First-principles data

formula & system & functional & remark & result \\
\hline
amorphous SiO2 with 4.1 OH per nm² & reaction O-H* + MoOF4 → O-MoOF3* + HF at a full inhibitor layer of bis(dimethylamino)dimethylsilane (bound by SiMe2(NMe2)2 + H* → SiC4H12N* + C2H7N; 2.1 per nm²), 1.45 nm² cell, gas at 10 Pa & transition-state theory on HSE06-D3(BJ)//r²SCAN+rVV10 & not checked against measurements; one patch of a glass that a learned potential made; the slab has a lower form; with estimated vibrations & Arrhenius activation energy of the surface reaction starting from the adsorbed state at 400 °C 1.28 eV; log10[k(400 °C)/s⁻¹] for the adsorbed precursor state reacting 3.6; log10 of the reverse rate constant in s⁻¹ at 400 °C 10.8; log10 of the reactive sticking probability at 400 °C -7.3 \\
clean Cu(111) surface & reaction [C5H7O2]* + Ru(dmbd)(CO)3 → [C5H7O2]Ru(dmbd)(CO)2* + CO (Ru(dmbd)(CO)3 = tricarbonyl(2,3-dimethylbutadiene)ruthenium) at a full inhibitor layer of acetylacetone (enol) (bound by Hacac → C5H7O2* + ½ H2; 2.7 per nm²), supercell area 1.48 nm², p$_{gas}$ = 10 Pa & transition-state theory on optB88-vdW//r²SCAN+rVV10 & not checked against measurements; with estimated vibrations & Arrhenius activation energy of the surface reaction starting from the adsorbed state at 250 °C 1.93 eV; log10[k(250 °C)/s⁻¹] for the adsorbed precursor state reacting -7.5; log10 of the reverse rate constant in s⁻¹ at 250 °C 11.0; log10 of the reactive sticking probability at 250 °C -20.5 \\
clean W(110) surface & reaction MoCl5 → MoCl4* + Cl* at a full inhibitor layer of pyridine (bound by pyridine → C5H4N* + ½ H2; 4.7 per nm²), supercell area 1.48 nm², p$_{gas}$ = 10 Pa & transition-state theory on optB88-vdW//r²SCAN+rVV10 & not checked against measurements; each molecule is taken to wait as the bound ion; from a constrained structure, not a true saddle; the adsorbed precursor is ionized, so this holds only at about one per cell; the inhibitors move aside, over an unknown barrier; the top may be a constrained point on the way into the layer; with estimated vibrations & Arrhenius activation energy of the surface reaction starting from the adsorbed state at 400 °C 0.92 eV; log10[k(400 °C)/s⁻¹] for the adsorbed precursor state reacting 5.3; log10 of the site-normalized forward reaction rate in s⁻¹ at 400 °C, treating the reaction as irreversible 4.1 \\
amorphous HfO2 with 6.7 OH per nm² & reaction Ru(dmbd)(CO)3 → Ru(dmbd)(CO)2* + CO (Ru(dmbd)(CO)3 = tricarbonyl(2,3-dimethylbutadiene)ruthenium), 1.19 nm² cell, gas at 10 Pa & transition-state theory on rev-vdW-DF2//r²SCAN+rVV10 & this method missed its lab check on sticking probabilities; one patch of a glass that a learned potential made; other bonds change too; the saddle may be that of another motion & Arrhenius activation energy of the surface reaction starting from the adsorbed state at 250 °C 1.76 eV; log10[k(250 °C)/s⁻¹] for the adsorbed precursor state reacting -3.8; log10 of the reverse rate constant in s⁻¹ at 250 °C 9.1; log10 of the reactive sticking probability at 250 °C -14.9 \\
β-Si$_{3}$N$_{4}$(0001) with 6.0 OH/nm² and 6.0 NH/nm² & reaction O-H* + MoCl5 → O-MoCl4* + HCl at a full inhibitor layer of (dimethylamino)trimethylsilane (bound by SiMe3(NMe2) + H* → SiC3H9* + C2H7N; 2.0 per nm²), less one molecule per cell,, supercell area 1.50 nm², p$_{gas}$ = 10 Pa & transition-state theory on optB88-vdW//r²SCAN+rVV10 & not checked against measurements; from a constrained structure, not a true saddle; the slab has a lower form; with estimated vibrations & Arrhenius activation energy of the surface reaction starting from the adsorbed state at 400 °C 1.07 eV; log10[k(400 °C)/s⁻¹] for the adsorbed precursor state reacting 5.2; log10 of the reverse rate constant in s⁻¹ at 400 °C 8.0; log10 of the reactive sticking probability at 400 °C -1.5 \\
clean TiN(100) surface & reaction MoO2Cl2 → MoO2Cl* + Cl* at a full inhibitor layer of HCOOH (bound by HCOOH → CHO2* + ½ H2; 5.6 per nm²), less one molecule per cell,, supercell area 1.78 nm², p$_{gas}$ = 10 Pa & transition-state theory on r²SCAN+rVV10 & not checked against measurements; from a constrained structure, not a true saddle; with estimated vibrations & Arrhenius activation energy of the surface reaction starting from the adsorbed state at 400 °C 0.24 eV; log10 A (s⁻¹), reaction from the adsorbed state, 400 °C 13.2; log10[k(400 °C)/s⁻¹] for the adsorbed precursor state reacting 11.5; log10 of the reverse rate constant in s⁻¹ at 400 °C 12.1; log10 of the site-normalized forward reaction rate in s⁻¹ at 400 °C, treating the reaction as irreversible 4.2 \\
model native oxide of Mo: a-MoO$_{3}$, 4.1 OH nm⁻² & reaction O-H* + Hf(NMe2)4 → O-Hf(NMe2)3* + HNMe2 (Hf(NMe2)4 = tetrakis(dimethylamido)hafnium) at a full inhibitor layer of aniline (bound by aniline + OH* → C6H6N* + H2O; 2.7 per nm²), less one molecule per cell,, supercell area 1.46 nm², p$_{gas}$ = 10 Pa & transition-state theory on r²SCAN+rVV10 & not checked against measurements; from a constrained structure, not a true saddle; one patch of a glass that a learned potential made; the true top may be higher; with estimated vibrations & Arrhenius activation energy of the surface reaction starting from the adsorbed state at 250 °C 0.47 eV; log10 A (s⁻¹), reaction from the adsorbed state, 250 °C 13.1; log10[k(250 °C)/s⁻¹] for the adsorbed precursor state reacting 8.5; log10 of the reverse rate constant in s⁻¹ at 250 °C -0.2; log10 of the reactive sticking probability at 250 °C 0.0 \\
model native oxide of Cu: Cu$_{2}$O(100), bridging OH coverage 5.6 per nm² & reaction [C2H5O]* + HfCl4 → Cl* + [C2H5O]HfCl3 at a full inhibitor layer of ethanol (bound by EtOH + OH* → C2H5O* + H2O; 5.6 per nm²), less one molecule per cell,, supercell area 1.43 nm², p$_{gas}$ = 10 Pa & transition-state theory on optB88-vdW//r²SCAN+rVV10 & not checked against measurements; from a constrained structure, not a true saddle; with estimated vibrations & Arrhenius activation energy of the surface reaction starting from the adsorbed state at 250 °C 0.88 eV; log10[k(250 °C)/s⁻¹] for the adsorbed precursor state reacting 4.6; log10 of the reactive sticking probability at 250 °C -4.2 \\
a-Al$_{2}$O$_{3}$ with a surface OH coverage of 7.2 per nm² & reaction O-H* + MoO2Cl2 → O-MoO2Cl* + HCl at a full inhibitor layer of hexafluoroacetylacetone (enol) (bound by Hhfac + OH* → C5HO2F6* + H2O; 2.7 per nm²), less one molecule per cell,, supercell area 1.11 nm², p$_{gas}$ = 10 Pa & transition-state theory on ωB97M-V//r²SCAN+rVV10 & not checked against measurements; one patch of a glass that a learned potential made; the slab has a lower form; with estimated vibrations & Arrhenius activation energy of the surface reaction starting from the adsorbed state at 400 °C 0.75 eV; log10[k(400 °C)/s⁻¹] for the adsorbed precursor state reacting 7.6; log10 of the reverse rate constant in s⁻¹ at 400 °C 10.6; log10 of the reactive sticking probability at 400 °C -6.6 \\
H-capped silicon (100)-(2×1) surface, one H on each atom of the dimers & reaction Si-H* + Hf(MeCp)2Me(OMe) → Si-Hf(MeCp)2(OMe)* + CH4 (Hf(MeCp)2Me(OMe) = methoxo(methyl)bis(methylcyclopentadienyl)hafnium), supercell area 1.18 nm², p$_{gas}$ = 10 Pa & transition-state theory on optB88-vdW//r²SCAN+rVV10 & r2SCAN+rVV10 missed its lab check on sticking probabilities; with estimated vibrations & Arrhenius activation energy of the surface reaction starting from the adsorbed state at 250 °C 1.42 eV; log10[k(250 °C)/s⁻¹] for the adsorbed precursor state reacting -0.4; log10 of the reverse rate constant in s⁻¹ at 250 °C 0.8; log10 of the reactive sticking probability at 250 °C -11.3 \\
bare Ru(0001) & reaction Ru(tmm)(CO)3 → C7H5O3Ru* + H* (by C-H scission; Ru(tmm)(CO)3 = tricarbonyl(trimethylenemethane)ruthenium) at a full inhibitor layer of C6H6 (bound by C6H6 → C6H6*; 2.5 per nm²), 1.57 nm² cell, gas at 10 Pa & transition-state theory on rev-vdW-DF2//r²SCAN+rVV10 & not checked against measurements; an inhibitor lifts off the surface, over an unknown barrier; from a constrained structure, not a true saddle; includes a rearrangement of the surface; the inhibitors move aside, over an unknown barrier; the top may be a constrained point on the way into the layer; with estimated vibrations & Arrhenius activation energy of the surface reaction starting from the adsorbed state at 250 °C 1.21 eV; log10[k(250 °C)/s⁻¹] for the adsorbed precursor state reacting 0.4; log10 of the reverse rate constant in s⁻¹ at 250 °C -14.9; log10 of the reactive sticking probability at 250 °C -14.0 \\
amorphous InGaZnO4 with 6.9 OH per nm² & reaction O-H* + Hf(NMe2)4 → O-Hf(NMe2)3* + HNMe2 (Hf(NMe2)4 = tetrakis(dimethylamido)hafnium) at a full inhibitor layer of aniline (bound by aniline + OH* → C6H6N* + H2O; 4.3 per nm²), less one molecule per cell,, 1.16 nm² cell, gas at 10 Pa & transition-state theory on r²SCAN+rVV10 & not checked against measurements; one patch of a glass that a learned potential made; the slab has a lower form; with estimated vibrations & Arrhenius activation energy of the surface reaction starting from the adsorbed state at 250 °C 0.87 eV; log10 A (s⁻¹), reaction from the adsorbed state, 250 °C 8.9; log10[k(250 °C)/s⁻¹] for the adsorbed precursor state reacting 0.6; log10 of the reverse rate constant in s⁻¹ at 250 °C 7.2; log10 of the reactive sticking probability at 250 °C -10.8 \\
a-TiO$_{2}$ with a surface OH coverage of 4.1 per nm² & reaction O-H* + Hf(NMe2)4 → O-Hf(NMe2)3* + HNMe2 (Hf(NMe2)4 = tetrakis(dimethylamido)hafnium) at a full inhibitor layer of bis(dimethylamino)dimethylsilane (bound by SiMe2(NMe2)2 + H* → SiC4H12N* + C2H7N; 2.0 per nm²), supercell area 1.46 nm², p$_{gas}$ = 10 Pa & transition-state theory on r²SCAN+rVV10 & not checked against measurements; from a constrained structure, not a true saddle; one patch of a glass that a learned potential made; the true top may be higher; with estimated vibrations & Arrhenius activation energy of the surface reaction starting from the adsorbed state at 250 °C 0.69 eV; log10 A (s⁻¹), reaction from the adsorbed state, 250 °C 9.2; log10[k(250 °C)/s⁻¹] for the adsorbed precursor state reacting 2.6; log10 of the reverse rate constant in s⁻¹ at 250 °C 1.0; log10 of the reactive sticking probability at 250 °C -9.2 \\
clean Mo(110) surface & reaction Mo(cht)(CO)3 → Mo(cht)(CO)3* (between the inhibitors; Mo(cht)(CO)3 = tricarbonyl(cycloheptatriene)molybdenum) at a full inhibitor layer of ethanol (bound by EtOH → C2H5O* + ½ H2; 5.9 per nm²), less one molecule per cell,, supercell area 1.54 nm², p$_{gas}$ = 10 Pa & transition-state theory on r²SCAN+rVV10 & not checked against measurements; from a constrained structure, not a true saddle; the inhibitors move aside, over an unknown barrier; the reference layer relaxed to a lower form; the top may be a constrained point on the way into the layer; with estimated vibrations & Arrhenius activation energy of the surface reaction starting from the adsorbed state at 250 °C 0.99 eV; log10 A (s⁻¹), reaction from the adsorbed state, 250 °C 10.1; log10[k(250 °C)/s⁻¹] for the adsorbed precursor state reacting 0.6; log10 of the reverse rate constant in s⁻¹ at 250 °C -34.0; log10 of the reactive sticking probability at 250 °C -12.6 \\
bare Co(0001) & reaction Hf(NMe2)4 → C8H23HfN4* + H* (by C-H scission; Hf(NMe2)4 = tetrakis(dimethylamido)hafnium) at a full inhibitor layer of butanethiol (bound by BuSH → C4H9S* + ½ H2; 6.1 per nm²), less one molecule per cell,, 1.47 nm² cell, gas at 10 Pa & transition-state theory on r²SCAN+rVV10 & not checked against measurements; a surface atom is drawn up, over an unknown barrier; from a constrained structure, not a true saddle; with estimated vibrations & Arrhenius activation energy of the surface reaction starting from the adsorbed state at 250 °C 3.39 eV; log10 A (s⁻¹), reaction from the adsorbed state, 250 °C 9.9; log10[k(250 °C)/s⁻¹] for the adsorbed precursor state reacting -22.8; log10 of the reactive sticking probability at 250 °C -37.0 \\